DFT results

* TaN [P-6m2], interstitial boron, most stable site, B taken from α-rhombohedral B: r2SCAN+rVV10 on rescaled r2SCAN geometries (remark: not checked against measurements) heat of solution without zero-point correction 5.59 eV
* reaction 5 Al(C2H5)3(g) + TaI5(g) → Ta(s) + 5 Al(C2H5)2I(g) + 5/2 C2H4(g) + 5/2 C2H6(g): rev-vdW-DF2 (remark: this method missed its lab check, putting depositions too far uphill) electronic energy of reaction -1.84 eV, Δ_rG at 200 °C, p_i = 1 bar for every gas -4.63 eV, Δ_rG at 300 °C, p_i = 1 bar for every gas -5.19 eV, Δ_rG at 400 °C, p_i = 1 bar for every gas -5.73 eV
* gas-phase reaction GeF2(OH)2 → GeF(OH)2 + F: a collision-limit estimate on CCSD(T)//PBE0-D3(BJ) (remark: not checked against measurements) upper bound on log10(k∞/s⁻¹) at 200 °C -41.8, upper bound on log10(k∞/s⁻¹) at 300 °C -31.5, upper bound on log10(k∞/s⁻¹) at 400 °C -24.3
* loss of one H atom from adsorbed AlHBr to the W(110) surface, leaving AlBr* and H*: optB88-vdW//rev-vdW-DF2 (remark: the same calculation in rev-vdW-DF2 missed its lab check) barrier height from the adsorbed reactant to the transition state 0.34 eV
* gaseous BF2(NH2)⁺, doublet, cation of: aminodifluoroborane: ωB97X-D3(BJ) zero-point energy 0.949 eV, harmonic wavenumber of the lowest-frequency vibration 116 cm^-1, highest normal-mode frequency (harmonic) 3510 cm^-1
* the aqueous oxidation of the Si-Si bond of Si(SiH3)F2-SiH3 (a cluster model of silicon) by H2O2 with H3O⁺, 3 further explicit waters, etchant at 1 mol/L, its parts already together, multistep oxidation: r2SCAN-D4/SMD//B3LYP-D4 (remark: this method missed its lab check; the change with temperature is unreliable) per-bond log10 TST rate (rate in s⁻¹) for 1 M preassociated etchant at T = 80 °C 4.8
* 2H-MoSe2 (P63/mmc) with P on 1.56% of the Se sites (5.0×10²⁰ cm⁻³), bulk layered crystal, periodic array of neutral dopants, at the undoped r2SCAN+rVV10 lattice, no spin-orbit coupling: TASK on r2SCAN+rVV10 geometries (remark: not checked against measurements) number of valence-band holes per acceptor 1
* freestanding (110)-oriented monoclinic ZrO2 (P21/c) thin film with a thickness of 8 cation layers, bare: r2SCAN+rVV10 (remark: not checked against measurements) ECoN in cation layer 1 from the surface (mean of both sides) 5.3, ECoN in cation layer 2 from the surface (mean of both sides) 6.5, ECoN in cation layer 3 from the surface (mean of both sides) 6.7, ECoN in cation layer 4 from the surface (mean of both sides) 6.7
* acid-promoted hydrolysis of the Ti–N linkage in Ti(OH)3-NHTi(OH)3, a molecular model of surface-oxidised titanium nitride, by H3O⁺ in the aqueous phase, 3 further explicit waters, etchant at 1 mol/L, hydrolysis: ωB97M-V/SMD//B3LYP-D4 (remark: this method missed its lab check; includes the metal's uptake of water; the metal may hold too few waters; forms with a further bridge, which can be much lower, were left out) reactant complex (RC) electronic energy relative to infinitely separated reactants -128.7 kJ mol⁻¹, classical barrier height for Ti–N bond rupture relative to separated reactants -86.0 kJ mol⁻¹, electronic energy of the product complex relative to the isolated reactants -170.6 kJ mol⁻¹
* amorphous Si3N4 with 4.3 NH2 and 4.3 NH per nm², H2O adsorbed on a full inhibitor layer of pivalic acid (bound by tBuCOOH + NH2* → C5H9O2* + NH3; 3.4 per nm²), 1.16 nm² cell: ωB97M-V//r2SCAN+rVV10 (remark: r2SCAN+rVV10 missed its lab check on layers' densities and losses; one patch of a glass that a learned potential made; the slab has a lower form) non-dissociative adsorption energy (negative if bound) -0.42 eV
* (001)-oriented SrRuO3/P4mm-PbTiO3/SrRuO3 heterostructure with SrO-terminated electrodes under short-circuit boundary conditions, 17 cation planes thick, ending in TiO2, cubic perovskite SrRuO3 strained to fit the film, abrupt single-domain model, with Hf in place of all the outermost cations at its top interface, polarized away from the top interface, planes counted from the interface that the polarization points away from: r2SCAN+rVV10 (remark: not checked against measurements) cation–anion polar displacement along the film normal in cation plane 7 0.24 angstrom, cation–anion polar displacement along the film normal in cation plane 8 0.29 angstrom, cation–anion polar displacement along the film normal in cation plane 9 0.24 angstrom, cation–anion polar displacement along the film normal in cation plane 10 0.29 angstrom, cation–anion polar displacement along the film normal in cation plane 11 0.24 angstrom, cation–anion polar displacement along the film normal in cation plane 12 0.29 angstrom
* amorphous oxide with a metal composition of In:Ga:Zn = 4:1:1, In atom (neighbours O at 2.03, 2.06, 2.06 and 2.11 Å; nearest metal Zn at 3.15 Å; 2.37 Å from the defect) at an O vacancy (charge +2; the missing O was bonded to 3 In and 1 Ga; nearest metals In at 2.2 Å, In at 2.4 Å, Ga at 2.6 Å, In at 2.8 Å and In at 3.8 Å): r²SCAN (remark: such values missed their lab check, which had only other elements; a learned potential made the glass; the sign means little, as η is near 1) nuclear quadrupole interaction constant C_Q(¹¹⁵In) -204 MHz, asymmetry parameter of the nuclear quadrupole interaction 1
* GaN (10-10) surface, no adsorbates, etch step *GaCl + Cl2(g) → *GaCl-Cl + Cl (on 1 N) (Cl2 splitting its Cl-Cl bond; once the site has reacted with 1 Cl2), 0.99 nm² cell: ωB97M-V//r2SCAN+rVV10 (remark: not checked against measurements; other bonds change too; the product is barely a minimum; the product isn't quite the equation's) reaction energy relative to the separated reactants -2.40 eV
* ZnO [P63mc], substitutional Be on the Zn site at the (11-20) prismatic stacking fault, with a shift of 1/2[1-101], charge 0: PBEsol on r2SCAN geometries (remark: not checked against measurements) ΔE_seg (site adjacent to the fault plane, nearest position, negative = segregation favored) 0.042 eV, segregation energy at the lowest-energy site near the fault (negative = bound) -0.091 eV
* bulk MgO [Fm-3m], etch reaction MgO(s) + 2 HCOOH(g) → Mg(HCOO)2(g) + H2O(g): r2SCAN+rVV10 overall reaction energy per atom removed 1.04 eV
* rutile TiO2 with 2 Sc_Ti and 1 V_O per 8-f.u. cell, lowest arrangement found, (110) film at 0% biaxial strain, space group Imm2, the ideal rutile cell's axes a ≤ b: PBEsol on r2SCAN+rVV10 geometries (remark: this method missed its lab check; for one orientation of the dopants) ε_∞ along a 5.77, ε_∞ along b 5.77, cc component of the high-frequency dielectric tensor ε_∞ 6.44